DFT results

We ran r2SCAN meta-GGA on HfFe4Pd (space group No. 216) and found that its density of states within about 0.2 eV of the Fermi level is 0.737 states/eV per atom, its spin polarisation near the Fermi level is -67.12 % and its largest spin moment on one atom is 2.635 μB.
We ran optB88-vdW on L12 TiRh3 (-3% [001] uniaxial strain) and found that its density of states within about 0.2 eV of the Fermi level is 0.962 states/eV per atom, its mean Fermi velocity is 3.937 10⁵ m/s, its energy relative to the unstrained cell is 10.01 meV/atom and its uniaxial stress, positive in tension is -7.386 GPa.
We ran DFT (PBEsol) on TiMoAl (space group No. 194) (at the lattice parameters of TiNbAl) and found that its density of states within about 0.2 eV of the Fermi level is 0.609 states/eV per atom, its Drude plasma energy (mean over directions) is 3.950 eV, its Drude plasma energy (in the basal plane) is 4.229 eV, its Drude plasma energy (along c) is 3.321 eV, its resistivity times mean free path, ρλ (mean over directions) is 13.37 10⁻¹⁶ Ω m² and its resistivity times mean free path, ρλ (in the basal plane) is 12.08 10⁻¹⁶ Ω m².
When Ti2VSi2 (space group P4/mbm) (+0.5% uniaxial strain along [110]) is calculated with HSE06 hybrid DFT, the density of states within about 0.2 eV of the Fermi level is 0.356 states/eV per atom, the energy relative to the unstrained cell is 0.331 meV/atom and the uniaxial stress, positive in tension is 1.479 GPa.
We ran MS-B86bl on TaMn2 (space group I4/mmm) and found that its density of states within about 0.2 eV of the Fermi level is 1.297 states/eV per atom and its mean Fermi velocity is 2.693 10⁵ m/s.
We ran OFR2 on MnCrB2 (space group No. 38) (at the lattice parameters of WCrB2) and found that its density of states within about 0.2 eV of the Fermi level is 0.592 states/eV per atom, its mean Fermi velocity is 2.205 10⁵ m/s, its spin polarisation near the Fermi level is 31.88 % and its largest spin moment on one atom is 2.596 μB.
When ZrNiCuAl (space group No. 216) is calculated with SOGGA11, the density of states within about 0.2 eV of the Fermi level is 0.487 states/eV per atom and the mean Fermi velocity is 3.535 10⁵ m/s.
When SnSiC (space group No. 164) is calculated with DFT-LDA, the density of states within about 0.2 eV of the Fermi level is 0.115 states/eV per atom.